First-principles data

r2SCAN molecular dynamics gives a recoiling Al atom in AlAs in F-43m (bonded to 4 As, 144-atom cell at 0 K, kicked along [-1 1 0.2], 43° from pointing at a bonded neighbour, on a line that passes 0.6 Å from the Al atom 4.0 Å ahead, one trajectory after a recoil of 10.9 eV) a potential energy over the perfect crystal's (at 407.23 fs) of 7.51 eV.
r2SCAN molecular dynamics predicts that the In PKA in GaInAs₂ (CuAu-ordered ZB, knock-on atom with 4 As neighbours, 144-atom box at 0 K, recoil direction [0.59 -0.24 1], 47° off the nearest bond, undeflected path passing 1.1 Å from the As atom 4.7 Å ahead, single 13.1 eV recoil run) has a potential energy over the perfect crystal's (at 834.42 fs) of 6.58 eV and a potential energy over the perfect crystal's (at 1254.42 fs) of 5.30 eV.
HSE06 on r2SCAN geometries predicts that the Al PKA in cubic AlSb in No. 216 (single 24.8 eV recoil event, 4 Sb nearest neighbours, 144-atom supercell at 0 K, initial velocity ~3° from [1̄1̄1̄] and 68° from the vector to one of those neighbours, aimed to miss the Sb atom 4.6 Å ahead by 2.3 Å) (remark: not checked against measurements) has a potential energy over the perfect crystal's (at the trajectory's highest frame) of 21.08 eV.
r2SCAN molecular dynamics predicts that the Te PKA in Sb₂Te₃ (tetradymite structure, site with 6 Sb neighbours, 140 atoms, T = 0 K, r2SCAN+rVV10 lattice, knock-on along [0.66 -1 0.34 -0.02] at 48° to the closest bond direction, path passing 0.9 Å from the Te atom 4.2 Å ahead, one run, E_PKA = 15.7 eV) has a potential energy over the perfect crystal's (at 77.6 fs) of 6.49 eV, a potential energy over the perfect crystal's (at 120.57 fs) of 9.54 eV, a potential energy over the perfect crystal's (at 178.52 fs) of 10.28 eV, a potential energy over the perfect crystal's (at 261.02 fs) of 11.87 eV, a potential energy over the perfect crystal's (at 396.02 fs) of 9.17 eV and a potential energy over the perfect crystal's (at 591.02 fs) of 8.77 eV.
HSE06 on r2SCAN geometries gives a recoiling Si atom in Si2N2O (sinoite structure, axes c < b < a, bonded to 3 N and 1 O, 200-atom cell at 0 K, kicked about 3° off [010], 31° from pointing at a bonded neighbour, on a line that passes 0.9 Å from the N atom 1.5 Å ahead, one trajectory after a recoil of 51.4 eV) (remark: not checked against measurements) a potential energy over the perfect crystal's (at the trajectory's highest frame) of 39.54 eV.